Simulation summary

InGaZnO4 (amorphous, low density, 5.53 g/cm³), In atom (bonded to 5 O at 2.06 to 2.32 Å), defect-free, quenched sample 1 by r2SCAN with semicore states (remark: such values missed their lab check, which had only other elements; a learned potential made the glass) -> ¹¹⁵In quadrupolar coupling constant C_Q -333 MHz